DFT results

Task: estimate the HSEsol result for Ti4Zr4BiSb3 (Amm2) (remark: doubtful: the cell and its end members may not have kept one structure).
Answer: energy of mixing ΔE_mix (reference states: TiZrBi and TiZrSb, both in space group I4/mmm) 2.085 meV atom⁻¹